Calculated properties

When a substitutional Bi impurity at the Sb site (BiSb) (site 3 of 4) in HgGa4Sb4Te (R3m, no. 160) (1 in every 16 substituted) is calculated with HSE06, the calculated largest gap near EF is 0.396 eV and the calculated E_LUMO − E_HOMO is 0.396 eV.
When Cu10In5B5As2S18 (P1, no. 1) (dopants on nearby sites) is calculated with LDA (remark: doubtful: it includes the strain energy of another functional's geometry), the E_int of the pair (< 0 for attraction) is -0.228 eV.
We ran rMS-RPBEl on a substitutional Fe impurity at the Mo site (FeMo) in scheelite-type barium molybdate(VI) (I41/a, no. 88) (1 in every 4 substituted) and found that its total spin moment ms of the cell is 1.999 μ_B and its largest local magnetic moment (spin contribution) is 1.205 μ_B.
When a substitutional Bi impurity at the Fe site (BiFe) (13-fold site) in Fe5Al8 (I-43m, no. 217) (1 in every 10 substituted) is calculated with r2SCAN, the unit-cell edge length a is 8.986 Å, the ⟨dNN⟩ (dopant site, 13-fold coordination) is 2.919 Å and the lattice volume change on a per-atom basis is 7.490 %.
We ran r²SCAN+rVV10 on a sheet of Bi3InSb2Te9 (remark: doubtful) and found that its E_vac − E_CBM is 4.53 eV.
We ran PBEsol on a MoInO4(001) slab (P21/c, no. 14) (3.6 Å thick film) and found that its specific surface energy is 0.75 J m⁻².
We ran r2SCAN on Nb2V2B3 (C2/m, no. 12) and found that its unit-cell edge length a is 10.56 Å, its lattice parameter b is 3.180 Å, its cell length c is 5.281 Å, its density is 6.181 g/cm3, its average nearest-neighbor distance is 2.132 Å and its conventional-cell β is 104.0 °.
When Mn3ZnF8 (C222) is calculated with PBEsol+U (remark: not the ground state), the largest local magnetic moment (spin contribution) is 4.718 μ_B.
When Fe2Ge (P-62m, no. 189) is calculated with r2SCAN, the E_f is 0.04 eV per atom.
When a TaNbSi(110) slab (Fmmm, no. 69) (8.8 Å thick film) is calculated with r2SCAN, the average nearest-neighbor distance is 2.597 Å, the film thickness (nucleus to nucleus) is 7.094 Å and the smallest interatomic separation is 2.537 Å.
We ran r2SCAN on K2LiGaP2 (Ibam, no. 72) (remark: doubtful) and found that its electron effective mass m* is 0.68 m_e.
When Al substituting for Zn in Lu2ZnO4 (C2/m) (1 in 4) is calculated with HSE06, the calculated largest gap near EF is 2.185 eV, the calculated E_LUMO − E_HOMO is 1.070 eV, the total spin moment ms of the cell is 1 μ_B and the largest local magnetic moment (spin contribution) is 0.072 μ_B.
When a RbKNaSb(10-10) slab (P-3m1, no. 164) (14.6 Å thick film) is calculated with r2SCAN, the average nearest-neighbor distance is 3.282 Å, the film thickness (nucleus to nucleus) is 14.07 Å and the smallest interatomic separation is 2.965 Å.
When Si substituting for N (6-fold site) in Mg5ZnN4 (Pmmn) (1 in 16) is calculated with HSE06, the calculated largest gap near EF is 0.996 eV, the calculated E_LUMO − E_HOMO is 0.996 eV, the total spin moment ms of the cell is 1 μ_B and the largest local magnetic moment (spin contribution) is 0.225 μ_B.
We ran r2SCAN on the (100) surface of HgZnTe2 (Pna21) (3.8 Å film) and found that its ionization energy is 5.43 eV.
When an AgCu3(110) slab (P4/mmm, no. 123) (7.6 Å thick film) is calculated with HSE12 (remark: doubtful), the average DOS within approximately ±0.2 eV of the Fermi level is 0.174 states/eV per atom.